PET-OMAD-S (machine-learned potential) gives K on the Ba site ($\mathrm{K_{Ba}}$) (7-fold site) in Ba$_{3}$Zn$_{3}$Ga (P$\bar{1}$) (substitution level 1/12) a substitutional energy of 0.64 eV.
r²SCAN+D4 gives O on the S site ($\mathrm{O_{S}}$) in ordered ZnS$_{0.5}$Se$_{0.25}$Te$_{0.25}$ (P$\bar{4}$m2) (substitution level 1/8) a substitutional energy of -0.24 eV.
HSE predicts that Au substituting for Mg in MgZnSi2P4 (I-4) (1 in 5) (remark: doubtful: it includes the strain energy of another functional's geometry) has a substitutional energy of 2.01 eV.
r²SCAN predicts that Ga on the Al site ($\mathrm{Ga_{Al}}$) in MAX-phase Ti$_{2}$AlN (substitution level 1/8) has a substitutional energy of -0.10 eV.
GGA-PBEsol gives Mg on the Na site ($\mathrm{Mg_{Na}}$) in cubic NaO$_{3}$Cl (substitution level 1/8) a substitutional energy of 1.75 eV.
r²SCAN gives Y on the Hf site ($\mathrm{Y_{Hf}}$) (6-fold site) in Ca$_{4}$Hf$_{4}$O$_{11}$ (Pm) (substitution level 1/8) (remark: doubtful: two programs disagree under PBEsol) a substitutional energy of -0.20 eV.
r²SCAN+rVV10 gives Ga on the Sn site ($\mathrm{Ga_{Sn}}$) in SnGe$_{5}$SeTe$_{5}$ (Pm) (substitution level 1/4) (remark: doubtful: it includes the strain energy of another functional's geometry) a substitutional energy of 0.13 eV.
vdW-DF-cx predicts that Pd substituting for Ge in GeSb2Te4 (R3m) (1 in 7) (remark: doubtful: it includes the strain energy of another functional's geometry) has a substitutional energy of 0.38 eV.
SevenNet-l3i5 (machine-learned potential) predicts that Lu on the Ba site ($\mathrm{Lu_{Ba}}$) (site 3 of 3) in γ-Ba$_{4}$Ta$_{2}$O$_{9}$ (P6$_{3}$/m) (substitution level 1/8) has a substitutional energy of -0.35 eV.
LDA gives As substituting for Te (site 5 of 7) in MgCd5HgTe7 (P1) (1 in 14) (remark: doubtful: it includes the strain energy of another functional's geometry) a substitutional energy of 1.37 eV.
MS-PBEl gives Ru substituting for Fe in NaFeS2O8 (C2/m) (1 in 4) (remark: not the ground state; doubtful: it includes the strain energy of another functional's geometry) a substitutional energy of 1.94 eV.
r²SCAN+D3(BJ) gives P on the Se site ($\mathrm{P_{Se}}$) (site 1 of 5) in ordered NbMoS$_{1.5}$Se$_{2.5}$ (Cm) (substitution level 1/15) a substitutional energy of 1.45 eV.
GGA-PBEsol predicts that Ga substituting for Zn (site 1 of 3) in Hg2Zn3Se5 (Cm) (1 in 9) (remark: doubtful) has a substitutional energy of 0.82 eV.
TPSS predicts that Pb on the Sb site ($\mathrm{Pb_{Sb}}$) in PdNiSb (F$\bar{4}$3m) (substitution level 1/8) (remark: doubtful: it includes the strain energy of another functional's geometry) has a substitutional energy of 0.85 eV.
LDA gives Cd on the In site ($\mathrm{Cd_{In}}$) in InSn$_{3}$ (I4/mmm) (substitution level 1/9) a substitutional energy of 0.21 eV.
SevenNet-0 (machine-learned potential) gives Sn on the Ti site ($\mathrm{Sn_{Ti}}$) in dititanium carbide (I4$_{1}$/amd) (substitution level 1/16) a substitutional energy of 1.53 eV.